First-principles data

Task: estimate the r2SCAN meta-GGA result for an O atom (bonded to 2 In and 1 Ga; 3.09 Å from the defect) at an O vacancy (charge 0; the missing O was bonded to 2 In and 1 Ga; nearest metals In at 1.4 Å, Ga at 1.7 Å, In at 2.2 Å, Ga at 3.7 Å and Ga at 3.7 Å) in amorphous InGaZnO4 (a-InGaZnO4) (remark: not checked against measurements; a learned potential made the glass; with the core hole its sign may differ).
Answer: O 1s XPS binding energy shift (initial-state approximation) referenced to the mean of all O sites in the defect-free film 0.10 eV and initial-state contribution to the O 1s binding energy shift, referenced to the same atom with no defect present -0.01 eV